First-principles data

MACE-MPA-0 (machine-learned potential) run on Rh2PdAuNi4Ge4 in I4mm finished: energy of formation = -0.34 eV/atom
PBEsol run on CaSnAs₂O₈ in C2/m (remark: doubtful) finished: hole mass (harmonic mean over directions) = 2.044 m_e